First-principles data

At the r2SCAN molecular dynamics level, the recoil ejection of HfCl2 from the surface of originally bare monoclinic HfO₂(1̄11) on which O has been replaced by 2 Cl at 0.8 per nm² (kick along the outward normal to the group HfCl2 as a whole with ligands that it shared with its neighbours, which has 5 Hf-O and 3 Cl-Hf bonds to the surface and whose Hf lies 1.77 Å below the highest atom, 1.31 nm² cell at 0 K, one trajectory after a recoil of 17.1 eV) (remark: may be off, as the trajectory didn't conserve energy well) shows a gain in potential energy (at 167.02 fs) of 11.35 eV, a gain in potential energy (at 238.08 fs) of 12.52 eV, a gain in potential energy (at 337.06 fs) of 13.27 eV and a gain in potential energy (at 457.06 fs) of 12.80 eV.